{"formula": "trigonal ZrCrGe", "sg": "P31m", "case": "neutral antisite Zr on the Cr sublattice, periodic cell with 27 atoms", "xc": "PBEsol", "density of states N(E) averaged over approximately E_F ± 0.4 eV [states/eV per atom]": 0.649, "DOS spin polarization near E_F [%]": 8.29, "total spin magnetic moment of the cell [μ_B]": 12.25, "maximum local spin moment [μ_B]": 1.879}
{"formula": "cubic VCrMnSi", "sg": "F-43m", "xc": "OFR2", "remark": "doubtful", "density of states N(E) averaged over approximately E_F ± 0.4 eV [states/eV per atom]": 0.579, "DOS spin polarization near E_F [%]": -78.97, "maximum local spin moment [μ_B]": 1.476}
{"formula": "trigonal barium disilicide", "xc": "r²SCAN+SOC", "density of states N(E) averaged over approximately E_F ± 0.4 eV [states/eV per atom]": 0.299}
{"formula": "Ti3Pt", "sg": "Pm-3n", "case": "Cd substituting for Ti, 16.7% Cd", "xc": "LDA", "density of states N(E) averaged over approximately E_F ± 0.4 eV [states/eV per atom]": 1.078}
{"formula": "ε-FeSi-type nickel monosilicide", "case": "Li at the Ni position, 1 out of 16", "xc": "PBEsol", "density of states N(E) averaged over approximately E_F ± 0.4 eV [states/eV per atom]": 0.378}
{"formula": "orthorhombic Ti3Nb3Ge4", "sg": "Amm2", "xc": "OFR2", "density of states N(E) averaged over approximately E_F ± 0.4 eV [states/eV per atom]": 0.450}
{"formula": "HfTiTe4", "sg": "P2/m", "case": "Lu substituting for Hf, 1 in 4", "xc": "r²SCAN+rVV10", "density of states N(E) averaged over approximately E_F ± 0.4 eV [states/eV per atom]": 0.280}
{"formula": "triclinic Co4Cu3Ag3Al4", "sg": "P-1", "xc": "PBEsol", "density of states N(E) averaged over approximately E_F ± 0.4 eV [states/eV per atom]": 0.725}